Calculated properties

Formula  Symmetry  Case  Method  Remark  Result  experiment
TaNiB2  Pnma  -  r2SCAN  -  root-mean-square Fermi velocity 4.17 10⁵ m/s  -
Ba3H4I2  P3m1  -  HSE06  -  calculated least direct gap 3.18 eV  -
MgRh4Ir4 intermetallic  P-3m1  -  r2SCAN  -  calculated band gap 0.00 eV  -
LiRh3 intermetallic  Imm2  -  r2SCAN  -  energy of formation -0.14 eV/atom  -
KAuS (potassium gold sulfide)  Cmcm  -  HSE06  -  calculated band gap 2.99 eV  -
LiPd4InSi (lithium palladium indium silicide)  P4/mmm  -  r2SCAN  -  energy of formation -0.63 eV/atom  -
As2Te3O11  P-1  -  r²SCAN+D4  -  energy of formation -1.19 eV/atom  -
HfSeS2  P-1  -  derived from a calculation of effective masses (r²SCAN on HSE06+D3's structure, without spin-orbit coupling)  -  electron mass in the lightest direction within the layers in r2SCAN 0.08 mₑ; ratio of the heaviest to the lightest electron mass within the layers in r2SCAN 149.7  -
BaTi(AsO4)2  C2/m  -  r2SCAN  -  net moment 0.00 μB/atom  -
SrIrGe3 (strontium iridium germanide)  I4mm  -  PBEsol with the coupling to phonons  -  Sommerfeld coefficient γ 5.11 mJ/(mol K²)  -
antifluorite K2O  -  -  HSE06  -  calculated least direct gap 3.58 eV; density 2.39 g/cm³; energy above competing phases -139 meV/atom  density 2.32 g/cm³ (CaF2 type)
Mg3PdAl5 intermetallic  P-62m  -  r2SCAN  -  share of sunlight that a flat surface absorbs 28 %; plasmonic quality −ε1/ε2 at 532 nm 0.65; reflectance at 532 nm 74 %; transmittance of daylight through a film 10 nm thick 9 %  -
Sr4NiHg intermetallic  F-43m  wavelength: 633, thickness: 10  r²SCAN, for the best-conducting or the mean polarisation  above a zero of ε1 at 1.18 eV that is too damped to count  energy of the lowest plasmon for the best-conducting or the mean polarisation 6.71 eV  -
Ra4Hg intermetallic  I4/m  -  linear response in PBEsol  -  electron-phonon coupling λ 0.56  -
GeNbS4  C2/m  -  r2SCAN  -  calculated band gap 0.00 eV  -
CaPtN (calcium platinum nitride)  P42/mmc  -  r2SCAN  -  volume 16.8 Å³/atom  -
Ba2Cu2HgO4 (barium copper mercury oxide)  C2/m  -  r2SCAN  -  net moment 0.00 μB/atom  -
CaMgPd2 intermetallic  P4/mmm  -  r2SCAN  -  energy of formation -0.65 eV/atom  -
Ba2H3Cl  P-3m1  -  HSE06  -  calculated least direct gap 3.53 eV  -
MoAl intermetallic  P4/mmm  -  r2SCAN  -  net moment 0.00 μB/atom  -
LaPd4Ge12 (lanthanum palladium germanide)  Im-3  -  a learned potential, quasi-harmonic to first order, on a structure that the potential relaxed and DFT didn't  -  thermal expansion along c at 300 K by a learned potential 9.3 10⁻⁶/K  -
KCuThS3 (potassium copper thorium sulfide)  Cmcm  -  r2SCAN  -  energy of formation -1.69 eV/atom  -
MgNi6ZnN2  Fm-3m  -  r2SCAN  -  volume 10.6 Å³/atom  -
WRu4B7 (tungsten ruthenium boride)  P-6m2  -  r2SCAN  -  density 9.54 g/cm³; energy above competing phases 29 meV/atom; cohesive energy 6.71 eV/atom; states at Fermi level 0.27 per eV per atom  -
MgGa2Te2Se2  P1  -  r²SCAN+rVV10  -  energy of formation -0.73 eV/atom  -
NOF3  Cc  -  r²SCAN+D4  -  calculated band gap 5.96 eV  -
PrPd2Hg4Tl3 intermetallic  Amm2  -  r²SCAN+rVV10  -  volume 22.8 Å³/atom  -
CaMgN2H2  P3m1  -  r2SCAN  -  hydrostatic piezoelectric coefficient 2.6 pC/N; least principal strain coefficient in a field along the polar axis -0.7 pC/N; largest piezoelectric shear coefficient 155.0 pC/N; largest coupling of a shear thickness vibration 58.8 %  -
KOH  Cmc21  -  r2SCAN  -  energy of formation -1.44 eV/atom  KOH (P21/m): formation enthalpy -427 kJ/mol (298 K)
CrO3  Ama2  -  r2SCAN  -  static permittivity 6.0  -
Ca2ZnWN4 (calcium zinc tungsten nitride)  I-4  -  r²SCAN with independent particles and HSE06's gap, where absorption reaches 1 per μm  by direct transitions alone, 0.32 eV above the indirect gap  photon energy at which absorption reaches 1 per μm 4.24 eV  -
Ta2H7SiAs3O18  P1  -  r2SCAN  -  calculated band gap 4.61 eV  -